Simulation summary

## amorphous InGaZnO₄ quenched at 3 K/ps, Ga atom (bonded to 4 O at 1.81 to 1.90 Å), defect-free, quenched sample 3
r2SCAN with semicore states results
remark: such values missed their lab check; a learned potential made the glass
⁷¹Ga C_Q: 17.8 MHz